Within r²SCAN, Ba2Pd5Ge4 (space group Fmmm, No. 69) is found to have an average partial charge on barium by Bader partitioning of 1.33 e, an average partial charge on palladium by Bader partitioning of -0.56 e and an average partial charge on germanium by Bader partitioning of 0.04 e. RbTlGa2I4 (space group P2/m, No. 10) was studied in r2SCAN+rVV10, where its b-axis hole effective mass equals 0.37 m₀, its hole band mass in a direction inclined at 5° to [001] equals 0.39 m₀ and its effective hole mass along a direction tilted 5° from the normal to the b–c plane equals 0.44 m₀. C20H34N6NiO4 (space group P-1, No. 2) was studied in r2SCAN+rVV10, where its opposite-spin valence band edge below the VBM equals 1.02 eV and its opposite-spin CBM relative to the overall CBM equals 0.01 eV. Within r2SCAN+rVV10, Ag2ScAlSe4 (space group Pmn21, No. 31) is found to have a dE_g/dP of -17.3 meV/GPa, a calculated volume deformation potential of the band gap a_V of 0.80 eV, a calculated rate of change of the minimum vertical gap with the natural logarithm of volume of 0.80 eV and a modulus of hydrostatic compression of 46.6 GPa. LaMn2SiN (space group Cmcm, No. 63) was studied in HSE06, where its calculated band gap E_g equals 0.14 eV. ScPtGa2 (space group Cmcm) was studied in r²SCAN, where its mean ε2 over 800–2500 nm (interband only, no Drude term) equals 26. Pd8Au2Se (space group Imm2, No. 44) was studied in r²SCAN, where its real part of the dielectric constant at a wavelength of 633 nm equals -7.6 and its imaginary relative permittivity (2nk) at 633 nm equals 19. Within r²SCAN, the 193Ir Mössbauer resonance in BaIrGa (space group P63/mmc, No. 194) is found to have an Ir IS vs. Ir metal of 1.18 mm/s.